First-principles data

We ran rev-vdW-DF2 on the decomposition step of surface-bound cyclic CH$_{2}$CH$_{2}$CHCHCH$_{2}$CHCHCH to cyclic CH$_{2}$CHCHCH$_{2}$CHCHCHCH plus adsorbed H on Rh(100) (remark: this method missed its lab check) and found that its activation barrier from the adsorbed reactant is 0.24 eV.